Q: What does PET-OMAD-S (machine-learned potential) give for ordered Hf2.5Zr0.5ZnO (Amm2) (under 16 GPa pressure)?
A: The cell volume per atom is 15 Å3/atom.